Simulation summary

| compound | symmetry | theory | remark | enthalpy of mixing ΔH_mix from the P4/mmm end members MnFe3 and MnCo3 [meV per atom] |
|---|---|---|---|---|
| MnFeCo2 | P4/mmm, tetragonal | DFT (PBE) | doubtful: it includes the strain energy of another functional's geometry | -100.1 |